Calculated properties

Crystal	Case	Theory	Remark	E_diss at 0 K [eV]
gas-phase dissociation Pt(MeCp)Me⁺ → PtMe + MeCp⁺	-	ωB97M-V//ωB97X-D3(BJ)	not checked against measurements; a ground state's spin is unsure	3.47
the gas-phase dissociation SnCl3(NC4H8)⁺ → SnCl2(NC4H8) + Cl⁺	ligand: pyrrolidino	ωB97M-V//ωB97X-D3(BJ)	not checked against measurements; the ion is at best metastable	8.17